Calculated properties

With r2SCAN+rVV10, we obtain for Rb5NbS4Cl2 (Amm2) an average Bader volume of Rb of 28.7 Å^3, an average Bader volume of Nb of 14.5 Å^3, an average Bader volume of S of 38.7 Å^3 and an average Bader volume of Cl of 37.9 Å^3.

With r2SCAN+rVV10, we obtain for Y2As (Cmcm) an electric field gradient Vzz at As of -5.55 ×10²¹ V/m², an arsenic electric field gradient (EFG) asymmetry parameter of 0.50, an unsigned quadrupole coupling constant (QCC) of As of 41.8 MHz and a frequency of the uppermost As NQR line of 21.7 MHz.